crystal  space group  case  method  remark  result  measured
Y$_2$AuPd$_3$  P4mm  +1.5% uniaxial strain along [100], other dimensions held  BLYP  doubtful  density of states within about 0.2 eV of the Fermi energy 0.403 states/eV per atom  -
PdCoNi$_4$  Pmmm  -  DFT (LDA)  -  density of states within about 0.2 eV of the Fermi energy 1.343 states/eV per atom; spin polarization around the Fermi energy -74.85 %; maximum site-projected spin moment 1.718 μ_B  -
Hf$_4$N$_3$  C2/m  -2% biaxial strain in the (001) plane  AM05  -  density of states within about 0.2 eV of the Fermi energy 0.337 states/eV per atom  -
Zr$_6$FeBi$_2$  P$\bar{6}$2m  -  r2SCAN-L  -  density of states within about 0.2 eV of the Fermi energy 0.982 states/eV per atom  -
ZrWMn$_4$  F$\bar{4}$3m  -  DFT (PBEsol)  -  density of states within about 0.2 eV of the Fermi energy 1.662 states/eV per atom  -
TaNbCo$_6$  Pmm2  -  hybrid DFT (HSE06)  -  density of states within about 0.2 eV of the Fermi energy 0.417 states/eV per atom; spin polarization around the Fermi energy -14.99 %; maximum site-projected spin moment 1.871 μ_B  -
B1 InAs  -  -  hybrid DFT (HSE06)  -  density of states within about 0.2 eV of the Fermi energy 0.490 states/eV per atom; mean Fermi speed 8.850 10⁵ m/s; modulus of rigidity (Hill average) 30.48 GPa; Young's modulus (Voigt–Reuss–Hill average) 80.18 GPa; elastic stiffness coefficient c$_{12}$ 34.20 GPa; elastic stiffness coefficient c$_{44}$ 19.40 GPa  InAs (F-43m): Young's modulus 74 GPa; InAs (zincblende, F-43m): shear modulus 31.4 GPa (isotropic polycrystal average)
Zr$_3$W$_2$  I4/mmm  -  DFT (r2SCAN)  -  density of states within about 0.2 eV of the Fermi energy 1.398 states/eV per atom  -
Fe2Sn  P63/mmc  -  DFT (r2SCAN)  -  density of states within about 0.2 eV of the Fermi energy 0.693 states/eV per atom; spin polarization around the Fermi energy -68.75 %; maximum site-projected spin moment 2.731 μ_B  -
Co$_3$PtCu$_4$  P2/m  +1.6% biaxial strain in the (001) plane  OFR2  -  density of states within about 0.2 eV of the Fermi energy 0.835 states/eV per atom; spin polarization around the Fermi energy -61.75 %; maximum site-projected spin moment 1.814 μ_B  -
IrSi  Pm$\bar{3}$m  -  r2SCAN+SOC  -  density of states within about 0.2 eV of the Fermi energy 1.123 states/eV per atom  -
ZnMn2CrO6  R3  +1.5% biaxial strain in the (0001) plane, other dimensions held  SOGGA11  doubtful: the average over energy may be far from the value at the Fermi level itself, and can even change the other way  density of states within about 0.2 eV of the Fermi energy 0.277 states/eV per atom; spin polarization around the Fermi energy 94.66 %  -
MoRuCoAl  Pmmm  on the lattice of TaRuCoAl  DFT (PBEsol)  -  density of states within about 0.2 eV of the Fermi energy 0.603 states/eV per atom; mean Fermi speed 3.824 10⁵ m/s; spin polarization around the Fermi energy 43.12 %; maximum site-projected spin moment 1.237 μ_B; MAE per atom (> 0 for easy axis) 0.090 meV per atom; uniaxial magnetocrystalline anisotropy constant K$_u$ (positive for easy axis) 1.052 MJ/m³  -
ScMn$_2$Ga$_4$  I4/mmm  -  DFT (PBEsol)  -  density of states within about 0.2 eV of the Fermi energy 0.528 states/eV per atom; spin polarization around the Fermi energy 14.77 %; modulus of rigidity (Hill average) 67.36 GPa; Young's modulus (Voigt–Reuss–Hill average) 169.8 GPa; elastic stiffness coefficient c$_{11}$ 209.6 GPa; elastic stiffness coefficient c$_{12}$ 99.66 GPa  -
MoRu$_5$Si$_4$  P4/mmm  -  hybrid DFT (HSE06)  doubtful  density of states within about 0.2 eV of the Fermi energy 0.212 states/eV per atom  -
ZrTaSnSe$_6$  Cm  -  hybrid DFT (HSE06)  -  density of states within about 0.2 eV of the Fermi energy 0.197 states/eV per atom  -
Zr$_2$HgAl  P4/mmm  -  BEEF-vdW  -  density of states within about 0.2 eV of the Fermi energy 0.778 states/eV per atom; mean Fermi speed 3.750 10⁵ m/s  -
A15 Nb$_3$Ge  Pm$\bar{3}$n  -  LDA (VWN)  -  density of states within about 0.2 eV of the Fermi energy 1.453 states/eV per atom  -
HfCrCN  P3m1  -  vdW-DF-C09  not the ground state  density of states within about 0.2 eV of the Fermi energy 0.353 states/eV per atom; spin polarization around the Fermi energy 13.47 %; maximum site-projected spin moment 2.127 μ_B  -
CuNi5Al2  I4/mmm  -  HSEsol  -  density of states within about 0.2 eV of the Fermi energy 0.445 states/eV per atom  -
Sc4CdCu2Zn  R-3m  -  DFT (r2SCAN)  -  density of states within about 0.2 eV of the Fermi energy 0.713 states/eV per atom  -
Ti$_4$NiAg  P4/mmm  +1% biaxial strain in the (110) plane  DFT (PBEsol)  -  density of states within about 0.2 eV of the Fermi energy 0.710 states/eV per atom; E$_{strain}$ 1.554 meV per atom; average in-plane normal stress (+ tensile, − compressive) 1.581 GPa  -
PdCoNiAuIn$_6$  Pm  -  DFT (r2SCAN)  -  density of states within about 0.2 eV of the Fermi energy 0.335 states/eV per atom  -
CeSeF  P4/nmm  -  vdW-DF2  -  density of states within about 0.2 eV of the Fermi energy 1.827 states/eV per atom; spin polarization around the Fermi energy 100 %; maximum site-projected spin moment 0.989 μ_B  -
CaNiO$_2$  P4/mmm  -  DFT (LDA)  -  density of states within about 0.2 eV of the Fermi energy 0.703 states/eV per atom; spin polarization around the Fermi energy -43.56 %  -
MnFePtNi  Pmmm  -  vdW-DF2  -  density of states within about 0.2 eV of the Fermi energy 1.184 states/eV per atom; spin polarization around the Fermi energy 7.83 %; maximum site-projected spin moment 2.854 μ_B  -
Ni$_3$Cu$_3$Ga$_2$  Pmmm  -  DFT (LDA)  doubtful  density of states within about 0.2 eV of the Fermi energy 0.367 states/eV per atom  -
Co$_4$Ni  Immm  +0.8% biaxial strain in the (100) plane  BEEF-vdW  -  density of states within about 0.2 eV of the Fermi energy 1.175 states/eV per atom; spin polarization around the Fermi energy -75.64 %; maximum site-projected spin moment 1.730 μ_B; E$_{strain}$ 1.624 meV per atom; average in-plane normal stress (+ tensile, − compressive) 2.989 GPa  -
Au$_2$In  P6$_3$/mmc  -  sX-LDA  -  density of states within about 0.2 eV of the Fermi energy 0.205 states/eV per atom  -
Hf$_6$RhPb$_2$  P$\bar{6}$2m  +2% uniaxial strain along [0001], other dimensions held  DFT (PBEsol)  -  density of states within about 0.2 eV of the Fermi energy 0.855 states/eV per atom; axial stress under uniaxial loading (tensile positive) 2.861 GPa  -
MnCo$_2$Al  Fm$\bar{3}$m  -  DFT (LDA)  -  density of states within about 0.2 eV of the Fermi energy 0.531 states/eV per atom; mean Fermi speed 1.486 10⁵ m/s; spin polarization around the Fermi energy 88.57 %; maximum site-projected spin moment 2.467 μ_B; MAE per atom (> 0 for easy axis) 0.000 meV per atom; uniaxial magnetocrystalline anisotropy constant K$_u$ (positive for easy axis) 0.000 MJ/m³  -
LaIrSn$_2$  Cmcm  -  TM  -  density of states within about 0.2 eV of the Fermi energy 0.471 states/eV per atom  -